First-principles data

compound	space group	case	theory	formation energy [eV/atom]	experimental value
NaAlSiO₄	I4̄	-	DFT (r2SCAN)	-2.97	NaAlSiO4 (phase not stated): formation enthalpy = -2094.7 kJ/mol (298 K)
LiBF₄	P4̄2m	-	r2SCAN+rVV10	-3.15	LiBF4 (P3121): formation enthalpy = -1876 kJ/mol (298 K)
ErPdSb	P6₃mc	-	r2SCAN+rVV10	-1.18	-
RuTcCl6	P-31m	-	r2SCAN+rVV10	-0.92	-
Rb₂AgFeCl₆	Fm3̄m	-	r2SCAN+U	-1.50	-
Li₆Zn₂Si	P3̄m1	-	DFT (PBE)	-0.22	-
MoCl3	Pmmn	-	DFT (r2SCAN)	-1.21	MoCl3 (phase not stated): formation enthalpy = -392.9 kJ/mol (298 K)
Cs₂BiNpO₆	Fm3̄m	-	DFT (r2SCAN)	-2.15	-
Li₃BiSeI₄	P3̄m1	-	r2SCAN+D4	-1.05	-
ThZrC₂	I4₁/amd	ISPIN = 1	DFT (r2SCAN)	-0.54	-
Tl₃Cu₂Br₅	R32	-	r2SCAN+rVV10	-0.66	-
rock salt ZrB	-	-	DFT (PBE)	-0.39	-
CoMnO2	Pna21	-	r2SCAN+U	-1.60	-
LaMgBeH₇	P1	-	DFT (r2SCAN)	-0.35	-
K₃Rh	Fm3̄m	-	r2SCANh	0.58	-
SmAgB₄O₈	P2₁2₁2	-	DFT (r2SCAN)	-2.55	-
Gd₂CBr₂	P3̄m1	-	PBE+D3	-1.29	-
Dy2MgSi2	P4/mbm	-	DFT (PBE)	-0.72	-
Rh₂Pt₃In₆	P4/mmm	-	DFT (PBE)	-0.40	-
SrPt₄Si₄	P4₂/nmc	-	DFT (r2SCAN)	-0.74	-
HfCoSiH	P4/nmm	-	DFT (r2SCAN)	-0.65	-
Ag₂ReI₆	P6̄2m	-	r2SCAN+rVV10	-0.09	-
LiLu₃O₅	P1̄	-	DFT (r2SCAN)	-3.50	-
Sr₂VO₃Cl	Pmmn	-	r2SCAN+U+rVV10	-2.92	-
UIr₂	Fd3̄m	-	DFT (PBE)	-0.56	-
LiAgF4	C2/m	-	DFT (r2SCAN)	-1.88	-
CaLuCuTe3	R3m	-	DFT (r2SCAN)	-1.27	-
Cu3TaS4	I-42m	-	DFT (r2SCAN)	-0.66	-
Cs₃TlPoS	Pmn2₁	-	optB86b-vdW	-0.92	-
MnPd₂Zn	I4/mmm	-	DFT (r2SCAN)	-0.57	-
CsSmS₂	P6₃/mmc	-	r2SCAN+rVV10	-2.16	-
TlBiO₂	C2/c	-	r2SCAN+rVV10	-1.08	-